Task: estimate the vdW-DF3-opt2 result for a Rh_Bi center (site 2 of 2) in Bi4GeTe7 (#164) (1 of 16 replaced) (remark: doubtful: it includes the strain energy of another functional's geometry).
Answer: substitution energy 0.6 eV

Task: estimate the HSE06 result for an ordered RhAs0.5Sb0.5(001) slab (#14) (thickness t = 11.5 Å).
Answer: work function 4.8 eV

Q: What does LDA give for Cr6Ge5NbSn (#187)?
A: The density of states within about 0.4 eV of the Fermi level is 1.051 states/eV per atom.

Task: estimate the HISS result for BCsH4 (#216).
Answer: calculated smallest direct gap 7.492 eV